formula, case, theory, remark, Hf 4f7/2 binding energy shift relative to the substrate peak [eV]
"fluorinated monoclinic HfO2(-111), with 18.3 F per nm²", "surface Hf atom (bonded to 3 O and 5 F, and to N of the adsorbate; 1.6 Å below the adsorbate-free surface's top heavy atom) beside intact adsorbed Zr(NMe2)4, coverage 0.76 per nm²", PBEsol ΔSCF on r2SCAN+rVV10 geometries, "its lab check passed, but had no case like this; the surface is metastable, as it has a lower form; a bond of the surface opens; less sure, as electrons probably drifted into a level that the hole pulls down; less sure for a transition metal in a compound", 1.10